RhCl(PF3) adsorbed on the Rh(111) surface precovered with 4.0 × 10^14 I atoms/cm², 1.01 nm² of surface per periodic cell; optB88-vdW//rev-vdW-DF2 (remark: the same calculation in rev-vdW-DF2 missed its lab check on clean surfaces); ΔEf (vs. Rh(s), HCl(g), HF(g), PH3(g), H2(g)): -3.19 eV; adsorption energy relative to that on the clean surface (positive = destabilized): 0.24 eV
Ni(CH3N(CH3)CH2C(CH3)O) adsorbed on Al/Ni-terminated NiAl(110); RPBE//rev-vdW-DF2 (remark: the same calculation in rev-vdW-DF2 missed its lab check); ΔEf (vs. Ni(s), CH4(g), H2O(g), NH3(g), H2(g)): 6.64 eV